{"compound": "amorphous In-Ga-Zn oxide (In:Ga:Zn = 1:1:2)", "system": "O atom (neighbours Zn at 1.94 Å (which has 4 O), In at 2.13 Å (5 O), In at 2.27 Å (4 O), In at 2.38 Å (5 O); 3.78 Å from the defect) at an O vacancy (charge 0; the missing O was bonded to 2 In and 1 Ga; nearest metals In at 2.0 Å, In at 2.4 Å, Ga at 2.6 Å, Zn at 3.1 Å and In at 3.8 Å), 1 eV broadening, energy scale calibrated to ZnO's measured peak", "method": "r2SCAN with a full core hole", "remark": "such values missed their lab check; a learned potential made the glass", "onset energy of the oxygen K-edge NEXAFS spectrum at the 0.25 Mb level [eV]": 531.21, "O K-edge XAS centroid (528–548 eV) [eV]": 538.15, "position of the 1st of 4 absorption peaks at the O K edge [eV]": 532.6, "energy position of oxygen K-edge XANES peak 2 of 4 [eV]": 534.6, "oxygen K-edge NEXAFS peak position (3rd peak out of 4) [eV]": 537.5, "O K-edge XAS peak position (4th of 4 peaks) [eV]": 546.7}
{"compound": "amorphous In-Ga-Zn-O (In:Ga:Zn = 3:1:1)", "system": "O atom (neighbours Ga at 1.87 Å (which has 4 O), Zn at 1.92 Å (4 O), In at 2.10 Å (5 O), Zn at 2.31 Å (4 O)), defect-free, melt-quenched sample 3, broadened by 1 eV, energy scale aligned to the experimental peak of ZnO", "method": "r2SCAN with a full core hole", "remark": "such values missed their lab check; a learned potential made the glass", "onset energy of the oxygen K-edge NEXAFS spectrum at the 0.25 Mb level [eV]": 532.32, "O K-edge XAS centroid (528–548 eV) [eV]": 538.74, "position of the 1st of 3 absorption peaks at the O K edge [eV]": 534.9, "energy position of oxygen K-edge XANES peak 2 of 3 [eV]": 537.4, "oxygen K-edge NEXAFS peak position (3rd peak out of 3) [eV]": 547.1}
{"compound": "amorphous InGaZnO4 (cooled at 270 K/ps)", "system": "O atom (neighbours In at 2.05 Å (which has 5 O), In at 2.08 Å (5 O), Zn at 2.14 Å (5 O)), defect-free, quenched sample 4, 1 eV broadening, energy scale calibrated to ZnO's measured peak", "method": "r2SCAN with half a core hole", "remark": "such values missed their lab check; a learned potential made the glass", "onset energy of the oxygen K-edge NEXAFS spectrum at the 0.25 Mb level [eV]": 530.56, "O K-edge XAS centroid (528–548 eV) [eV]": 538.07, "position of the 1st of 3 absorption peaks at the O K edge [eV]": 532.8, "energy position of oxygen K-edge XANES peak 2 of 3 [eV]": 536.0, "oxygen K-edge NEXAFS peak position (3rd peak out of 3) [eV]": 539.2}
{"compound": "amorphous In-Ga-Zn oxide (In:Ga:Zn = 5:1:6)", "system": "O atom (neighbours Ga at 1.83 Å (which has 4 O), Zn at 1.96 Å (4 O), In at 2.04 Å (5 O)), defect-free, quenched sample 1, 1 eV broadening, energy scale calibrated to ZnO's measured peak", "method": "r2SCAN with half a core hole", "remark": "such values missed their lab check; a learned potential made the glass", "onset energy of the oxygen K-edge NEXAFS spectrum at the 0.25 Mb level [eV]": 532.04, "O K-edge XAS centroid (528–548 eV) [eV]": 538.94, "photon energy at the only peak of the oxygen K-edge X-ray absorption spectrum [eV]": 538.0}
{"compound": "amorphous In-Ga-Zn-O (In:Ga:Zn = 4:2:3)", "system": "O atom (of a hydroxyl; neighbours In at 2.08 Å (which has 6 O), In at 2.18 Å (5 O), Zn at 2.27 Å (5 O); H at 1.010 Å; 1.01 Å from the defect) at interstitial H (charge +1; as a hydroxyl; nearest metals Zn at 2.5 Å, Zn at 2.5 Å, In at 2.5 Å, Ga at 2.8 Å and Ga at 2.8 Å), broadening width 1 eV, energies corrected to reproduce the experimental peak in ZnO", "method": "r2SCAN with a full core hole", "remark": "such values missed their lab check; a learned potential made the glass", "onset energy of the oxygen K-edge NEXAFS spectrum at the 0.25 Mb level [eV]": 532.55, "O K-edge XAS centroid (528–548 eV) [eV]": 539.70, "position of the 1st of 2 absorption peaks at the O K edge [eV]": 533.3, "energy position of oxygen K-edge XANES peak 2 of 2 [eV]": 540.1}
{"compound": "amorphous In-Ga-Zn oxide (In:Ga:Zn = 1:3:6)", "system": "O atom (of a hydroxyl; neighbours Zn at 1.94 Å (which has 3 O), Zn at 2.01 Å (4 O), Zn at 2.15 Å (4 O); H at 0.994 Å; 0.99 Å from the defect) at interstitial H (charge +1; as a hydroxyl; nearest metals Zn at 2.4 Å, Zn at 2.5 Å, Zn at 2.5 Å, Zn at 2.6 Å and Ga at 2.8 Å), 1 eV broadening, energy scale calibrated to ZnO's measured peak", "method": "r2SCAN with a full core hole", "remark": "such values missed their lab check; a learned potential made the glass", "onset energy of the oxygen K-edge NEXAFS spectrum at the 0.25 Mb level [eV]": 533.84, "O K-edge XAS centroid (528–548 eV) [eV]": 539.53, "position of the 1st of 2 absorption peaks at the O K edge [eV]": 535.5, "energy position of oxygen K-edge XANES peak 2 of 2 [eV]": 539.1}
{"compound": "amorphous In-Zn mixed oxide with a molar In-to-Zn ratio of 1:1", "system": "O atom (neighbours Zn at 2.07 Å (which has 5 O), Zn at 2.09 Å (4 O), In at 2.12 Å (6 O), In at 2.18 Å (6 O)), defect-free, melt-quenched sample 4, broadened by 1 eV, energy scale aligned to the experimental peak of ZnO", "method": "LAK with a full core hole on r2SCAN geometries", "remark": "such values missed their lab check; a learned potential made the glass", "onset energy of the oxygen K-edge NEXAFS spectrum at the 0.25 Mb level [eV]": 531.57, "O K-edge XAS centroid (528–548 eV) [eV]": 538.19, "position of the 1st of 4 absorption peaks at the O K edge [eV]": 533.7, "energy position of oxygen K-edge XANES peak 2 of 4 [eV]": 534.9, "oxygen K-edge NEXAFS peak position (3rd peak out of 4) [eV]": 539.0, "O K-edge XAS peak position (4th of 4 peaks) [eV]": 542.0}
{"compound": "amorphous In-Ga mixed oxide with a molar In-to-Ga ratio of 1:1", "system": "O atom (neighbours Ga at 1.90 Å (which has 4 O), Ga at 1.92 Å (5 O), In at 2.07 Å (5 O)), defect-free, melt-quenched sample 1, broadened by 1 eV, energy scale aligned to the experimental peak of ZnO", "method": "r2SCAN with a full core hole", "remark": "such values missed their lab check; a learned potential made the glass", "onset energy of the oxygen K-edge NEXAFS spectrum at the 0.25 Mb level [eV]": 531.68, "O K-edge XAS centroid (528–548 eV) [eV]": 538.79, "position of the 1st of 3 absorption peaks at the O K edge [eV]": 534.2, "energy position of oxygen K-edge XANES peak 2 of 3 [eV]": 538.4, "oxygen K-edge NEXAFS peak position (3rd peak out of 3) [eV]": 544.8}
{"compound": "amorphous In-Ga oxide (In:Ga = 3:1)", "system": "O atom (neighbours In at 2.12 Å (which has 5 O), In at 2.17 Å (6 O), In at 2.17 Å (5 O)), defect-free, quenched sample 3, 1 eV broadening, energy scale calibrated to ZnO's measured peak", "method": "r2SCAN with a full core hole", "remark": "such values missed their lab check; a learned potential made the glass", "onset energy of the oxygen K-edge NEXAFS spectrum at the 0.25 Mb level [eV]": 531.42, "O K-edge XAS centroid (528–548 eV) [eV]": 537.99, "position of the 1st of 3 absorption peaks at the O K edge [eV]": 533.0, "energy position of oxygen K-edge XANES peak 2 of 3 [eV]": 535.7, "oxygen K-edge NEXAFS peak position (3rd peak out of 3) [eV]": 538.7}
{"compound": "amorphous In-Ga-Zn oxide (In:Ga:Zn = 2:1:1)", "system": "O atom (neighbours Ga at 1.82 Å (which has 4 O), In at 2.23 Å (6 O), In at 2.24 Å (5 O), Zn at 2.44 Å (5 O)), defect-free, quenched sample 2, 1 eV broadening, energy scale calibrated to ZnO's measured peak", "method": "r2SCAN with a full core hole", "remark": "such values missed their lab check; a learned potential made the glass", "onset energy of the oxygen K-edge NEXAFS spectrum at the 0.25 Mb level [eV]": 531.67, "O K-edge XAS centroid (528–548 eV) [eV]": 538.11, "position of the 1st of 2 absorption peaks at the O K edge [eV]": 533.6, "energy position of oxygen K-edge XANES peak 2 of 2 [eV]": 539.5}
{"compound": "amorphous In-Zn oxide (In:Zn = 1:3)", "system": "O atom (neighbours Zn at 1.92 Å (which has 4 O), Zn at 1.93 Å (4 O), Zn at 1.96 Å (4 O), Zn at 2.02 Å (5 O)), defect-free, quenched sample 1, 1 eV broadening, energy scale calibrated to ZnO's measured peak", "method": "LAK with a full core hole on r2SCAN geometries", "remark": "such values missed their lab check; a learned potential made the glass", "onset energy of the oxygen K-edge NEXAFS spectrum at the 0.25 Mb level [eV]": 532.15, "O K-edge XAS centroid (528–548 eV) [eV]": 538.83, "position of the 1st of 3 absorption peaks at the O K edge [eV]": 534.1, "energy position of oxygen K-edge XANES peak 2 of 3 [eV]": 536.4, "oxygen K-edge NEXAFS peak position (3rd peak out of 3) [eV]": 538.4}
{"compound": "amorphous In-Ga-Zn-O (In:Ga:Zn = 3:1:2)", "system": "hydroxyl's O at interstitial H (charge +1)", "method": "LAK with a full core hole on r2SCAN geometries", "remark": "such values missed their lab check; a learned potential made the glass; some sites include a lasting rearrangement of the glass", "photon energy at which the O K-edge absorption cross-section rises to 0.25 Mb (mean of 16 sites, 1 eV broadening, calibrated on the experimental ZnO peak) [eV]": 533.48, "onset energy E_onset of the O K absorption edge at 0.25 Mb (smallest of 16 site values, 1 eV broadening, calibrated against the measured ZnO peak) [eV]": 533.04, "O K-edge onset (σ = 0.25 Mb, 1 eV broadening, calibrated to expt. ZnO peak, max. of 16 sites) [eV]": 534.17, "variability (1 SD) of the O K-edge absorption threshold across 16 sites [eV]": 0.34, "average O K-edge NEXAFS onset energy (6 sites each bonded to 2 In and 1 Zn, 0.25 Mb cross-section criterion, 1 eV broadening, aligned using the experimental ZnO peak) [eV]": 533.36, "mean O K-edge absorption onset over the 3 sites bonded to 3 In (cross-section threshold 0.25 Mb, 1 eV broadening, calibrated to the measured ZnO peak) [eV]": 533.32}